TiSiC2 (P3m1) by MACE-MPA-0 (machine-learned potential) → formation energy -0.2 eV atom⁻¹
Mg2Cd2Zn3Se7 (R3m, #160) by RPBE → elastic tensor component C13 31.88 GPa, elastic tensor component C33 85.56 GPa, elastic tensor component C44 16.04 GPa, polycrystalline Poisson's ratio ν (Hill average) 0.331, longitudinal wave velocity of the polycrystalline aggregate 4.075 km s⁻¹, polycrystalline shear wave velocity 2.047 km s⁻¹